Q: What does DFT-PBE give for NbTi₂N₃ (Immm, no. 71) (+1.5% uniaxial strain along [100])?
A: The calculated band gap is 0.00 eV.